polar orthorhombic (Pca21) HfO2 with La on 6.25% of the cation sites and F on 3.12% of the anion sites, stress-free, one quasi-random Hf30La2O62F2 cell by DFT (r2SCAN) → average clamped static dielectric constant 22.5, static k value along the long a-axis at fixed strain 19.5, ε22(0), electronic plus ionic, at fixed strain 24.4, κ along the polar axis c (static, fixed strain) 23.5
amorphous gallium zinc oxide with an atomic Ga:Zn ratio of 1:5, Zn atom (bonded to 3 O; to 4 O without the defect; 1.63 Å from the defect) at an O vacancy holding one H (charge -1; as H on metal; the missing O was bonded to 4 Zn; nearest metals Zn at 1.4 Å, Zn at 1.6 Å, Zn at 1.8 Å, Zn at 2.2 Å and Zn at 3.6 Å) by HSE06 on r2SCAN geometries (remark: such values missed their lab check; a learned potential made the glass; metals trap two of the electrons, and in HSE06 such forms are almost never as stable as charge +1) → ⁶⁷Zn NQCC (C_Q) -11.2 MHz
TiSi2 [Fddd], Cr on Ti's site, with a the shortest axis and c the longest by RPBE + defect scattering theory (remark: not checked against measurements) → direction-averaged residual resistivity per atomic percent in the dilute limit 9.27 μΩ cm per at.%
Ni₂SnP [Pnma, no. 62], r2SCAN-relaxed structure, b < c < a by DFT-PBEsol → a-axis ρ₀λ figure of merit in the constant-mean-free-path approximation 19.2 ×10⁻¹⁶ Ω m², resistivity–mean free path product for transport along b, constant-λ approximation 9.46 ×10⁻¹⁶ Ω m², c-axis ρ₀λ figure of merit in the constant-mean-free-path approximation 25.0 ×10⁻¹⁶ Ω m², ρ0λ from the directionally averaged conductivity in the constant-mean-free-path approximation 15.2 ×10⁻¹⁶ Ω m²
bare Ru(0001) surface, reaction HfCp2Cl2 → Hf(C5H5)2Cl* + Cl* (HfCp2Cl2 = dichlorobis(cyclopentadienyl)hafnium) at a full inhibitor layer of (dimethylamino)trimethylsilane (bound by SiMe3(NMe2) → SiC5H14N* + ½ H2; 1.9 per nm²), less one molecule per cell,, 10 Pa gas pressure, 1.57 nm² cell by transition-state theory on optB88-vdW//r2SCAN+rVV10 (remark: not checked against measurements; from a constrained structure, not a true saddle; with estimated vibrations) → Arrhenius activation energy of the reaction from the adsorbed state at 250 °C 0.33 eV, log10 of the rate constant from the adsorbed state in s⁻¹ at 250 °C 10.0, decadic logarithm of the reverse reaction rate constant, k in s⁻¹, at 250 °C 8.8, log10 of the site-normalized forward reaction rate in s⁻¹ at 250 °C, treating the reaction as irreversible 4.1
Ni₂Al₃ [P3̄m1, no. 164], substitutional titanium impurity at the aluminum site (Ti_Al), aluminum site, Wyckoff 1a by LAK + defect scattering theory (remark: not checked against measurements) → direction-averaged residual resistivity per atomic percent in the dilute limit 16.1 μΩ cm per at.%
amorphous In-Ga-Zn oxide (In:Ga:Zn = 2:3:1), O atom (bonded to 2 In and 1 Ga; to 2 In, 1 Ga and 1 Zn without the defect; 3.23 Å from the defect) at an O vacancy holding one H (charge -1; as H on metal; the missing O was bonded to 2 In, 1 Ga and 1 Zn; nearest metals In at 1.5 Å, In at 1.8 Å, In at 2.6 Å, In at 2.8 Å and Ga at 3.4 Å) by LAK on r2SCAN geometries (remark: such values missed their lab check; a learned potential made the glass; metals trap two of the electrons, and in HSE06 such forms are almost never as stable as charge +1) → ¹⁷O quadrupole coupling constant (C_Q) 3.94 MHz
O-covered TiN(111) (1 ML O in the sites the next N layer would occupy), 1/3 of the O carrying H, ethanol adsorbed, 0.93 nm² supercell by r2SCAN+rVV10 → shortest adsorbate–surface O–H distance (O of the adsorbate, H of the surface) 1.63 Å, shortest adsorbate–surface H–O distance (H of the adsorbate, O of the surface) 1.89 Å, adsorbate net charge from Bader analysis 0.03 e
unsupported 6-cation-layer (011) slab cleaved from ferroelectric o-Hf₀.₅Zr₀.₅O₂ (Pca21), polarized along c, alternating planes of hafnium and zirconium, F⁻ attached to the positive face and fluorine substituted for oxygen on the negative face, 1 of each per 37 Å² by LDA on r2SCAN+rVV10 geometries (remark: not checked against measurements) → surface energy per unit area (mean of both faces, relative to the crystal and free HF and H2O at 0 K) 1.10 J m⁻², formation energy relative to bulk monoclinic P21/c and gas-phase HF and H₂O at 0 K 471.2 meV per cation, ΔE_bulk of the parent phase relative to the m-phase (P21/c) 43.3 meV per cation, ΔE_rxn per surface charge pair for bare slab + HF → modified slab + H₂O -4.230 eV, vacuum level offset ΔE_vac (positive polar face minus negative polar face) 1.75 eV
amorphous SiO2 with 4.1 OH per nm², reaction O-[C6H15Si]* + MoCl5 → O-MoCl4* + [C6H15Si]Cl at a full inhibitor layer of (tert-butyl)(dimethylamino)dimethylsilane (bound by SiMe2(tBu)(NMe2) + H* → SiC6H15* + C2H7N; 2.1 per nm²), 1.45 nm² cell by r2SCAN+rVV10 (remark: one patch of a glass that a learned potential made; the slab has a lower form) → Bader partial charge on the reacting O atom in the transition-state structure -1.53 e, Bader partial charge on the reacting Si atom in the transition-state structure 2.73 e, Bader partial charge on the reacting Mo atom in the transition-state structure 2.09 e, Bader partial charge on the reacting Cl atom in the transition-state structure -0.46 e
amorphous InGaZnO4, O atom (neighbours Zn at 1.86 Å (which has 3 O), In at 2.04 Å (5 O), In at 2.10 Å (5 O); 3.3 Å from the defect) at an O vacancy (charge +2; the missing O was bonded to 2 In and 1 Ga; nearest metals In at 2.3 Å, Ga at 2.9 Å, In at 3.0 Å, Ga at 3.7 Å and Ga at 3.8 Å) by LAK ΔSCF on r2SCAN geometries (remark: not checked against measurements; a learned potential made the glass; without the cell's charged background, about 0.2 eV higher per unit of positive charge) → O 1s core-level binding energy shift relative to the O average in the defect-free film -0.15 eV
surface-fluorinated (1̄11)-oriented monoclinic HfO₂ (fluorine areal density 18.3 nm⁻²), surface Hf atom (bonded to 3 O and 4 F, and to S of the adsorbate; 2.1 Å below the adsorbate-free surface's top heavy atom) beside intact adsorbed EtSH, θ = 0.76 nm⁻² by r2SCAN on r2SCAN+rVV10 geometries (remark: the surface is metastable, as it has a lower form; a bond of the surface opens) → ground-state Bader charge of Hf 2.68 e, Bader atomic charge q(Hf) in the core-hole final state, hole charge counted 2.79 e
N vacancy near the Si₃N₄-on-Si(001) interface after H addition to the defect, Si side of interface 1, d = 0.1 Å by hybrid DFT (HSE06) (remark: one site in one model) → net magnetic moment (spin only) in charge state 0 0.00 Bohr magnetons, d(H–Si), shortest bond of the H atom, q = 0 1.505 Å, atomic charge of H in the intrinsic atomic orbital basis, charge state 0 -0.20 e
P21/c HfO₂ co-doped with 12.5% Gd and 6.25% Ti on the cation sublattice, charge-compensated by vacancies on 3.12% of O sites, fully relaxed, single Hf₂₆Gd₄Ti₂O₆₂ SQS by DFT (r2SCAN) (remark: not checked against measurements) → average high-frequency dielectric constant ε∞ 4.54
Pt(MeCp)Me3 adsorbed on bare bixbyite In2O3(111), associative (non-dissociative) adsorption at 0.56 nm⁻² by HSE06-D3//r2SCAN+rVV10 (remark: not checked against measurements) → adsorption energy (negative if bound) -1.32 eV
gaseous CH3CHCH2CH2P(O)(OH)2 by ωB97M-V//ωB97X-D3(BJ) (remark: not checked against measurements) → AEA (anion rearranges) 3.34 eV
a-InGaZnO (In:Ga:Zn = 3:1:2), O atom (bonded to 2 In, 1 Ga and 1 Zn; 3.04 Å from the defect) at interstitial H (charge -1; as H on metal; nearest metals Zn at 1.8 Å, In at 1.8 Å, Ga at 2.3 Å, Zn at 2.6 Å and In at 3.5 Å) by DFT (r2SCAN) (remark: such values missed their lab check; a learned potential made the glass; usually not the lowest form at this charge) → ¹⁷O quadrupole coupling constant (C_Q) 2.15 MHz, quadrupolar asymmetry 0.37
gas-phase dissociative electron attachment e⁻ + Ta(NEt2)2 → Ta(NEt2)⁻ + NEt2 by ωB97M-V//ωB97X-D3(BJ) (remark: not checked against measurements) → reaction threshold energy from thermochemistry at 0 K 3.75 eV
(110) SrTiO₃/BaTiO₃ perovskite SL, 3 and 1 cation planes in turn, stress-free, space group Pm, pseudocubic axes a ≤ b by r2SCAN+rVV10 (remark: not checked against measurements; functionals disagree on how polar it is; omits the quantum motion that keeps real SrTiO3 non-polar) → mean Ti polar displacement along the a axis 0.066 Å, average b-axis polar displacement of titanium atoms 0.066 Å, average c-axis polar displacement of titanium atoms 0.037 Å
a-InGaZnO (In:Ga:Zn = 5:1:6), O atom (bonded to 4 In and 1 Zn at 2.05 to 2.63 Å), quenched, defect-free, sample ID 3 by DFT (r2SCAN) (remark: such values missed their lab check; a learned potential made the glass) → ¹⁷O quadrupole coupling constant (C_Q) 1.16 MHz, quadrupolar asymmetry 0.77
gaseous As(tBu)⁺, doublet, rearranged, cation of: (tert-butyl)arsenic by ωB97X-D3(BJ) → closest As-C distance 1.926 Å
gaseous MoF3Cl3, name: trichlorotrifluoromolybdenum by r2SCAN-D4//ωB97X-D3(BJ) (remark: not checked against measurements) → first vertical ionization energy 11.26 eV, IE_ad 10.59 eV, E(neutral) − E(anion) with both at the neutral equilibrium geometry 3.90 eV, EA_adiab 4.28 eV, negative-ion vertical detachment energy 4.35 eV
[110]-axis ATGB with a 12.7° tilt angle and (6̄ 6 7)/(7̄ 7 5) boundary planes in CsCl-structure RuAl by DFT (r2SCAN) → ΔV/A 0.22 Å, shortest Al–Al interatomic distance 2.44 Å, shortest Al-Ru contact 2.31 Å, shortest Ru–Ru interatomic distance 2.46 Å
the reaction cyclo[CH(CH2CH3)CH2CH2CH2CH2]* → cyclo[C(CH2CH3)CH2CH2CH2CH2]* + H* on Ru/Si-terminated CsCl-type RuSi(110) by optB88-vdW//rev-vdW-DF2 (remark: not checked against measurements) → surface reaction energy ΔE, each adsorbate in its own cell 0.69 eV